DFT results

Q: What does PBEsol on r2SCAN+rVV10 geometries give for a free-standing ZrO₂ slab (parent phase: tetragonal P42/nmc, orientation: (101), cation layers: 6) (indexed on a 3.6 × 3.6 × 5.2 Å cell, with 2 H2O taken up on each face, doped with 1 Ge for Zr per 45 Å² cell, dopants in the middle layers) (remark: not checked against measurements)?
A: The solution energy (rutile GeO₂ consumed, monoclinic ZrO₂ formed) is 0.277 eV per Ge.